DFT results

With rev-vdW-DF2, we obtain for pseudomorphic Pt on Au(100) (remark: the same calculation in r2SCAN+rVV10 missed its lab check on wetting) a per-atom energy of deposited monolayer 1 relative to the unstrained bulk metal (negative if the film wets the substrate) of 0.72 eV, an incremental formation energy per atom of layer 2 vs. unstrained bulk metal of 0.03 eV, an incremental formation energy per atom of layer 3 vs. unstrained bulk metal of -0.02 eV, a change in surface energy on adding the first monolayer, relative to the bulk metal of 1.36 J/m² and a burial energy per atom of the first monolayer, below the substrate's top layer of -0.52 eV.
With DFT (PBEsol), we obtain for the coherent Cu/Co(110) film-substrate system with Cu strained to an fcc Co substrate (remark: the same calculation in r2SCAN+rVV10 missed its lab check on wetting) a per-atom energy of deposited monolayer 1 relative to the unstrained bulk metal (negative if the film wets the substrate) of -0.20 eV, an incremental formation energy per atom of layer 2 vs. unstrained bulk metal of -0.04 eV, an incremental formation energy per atom of layer 3 vs. unstrained bulk metal of -0.03 eV, a change in surface energy on adding the first monolayer, relative to the bulk metal of -0.38 J/m² and a monolayer binding energy per adatom, relative to atoms in vacuum, for the first ML (> 0 if bound) of 4.28 eV.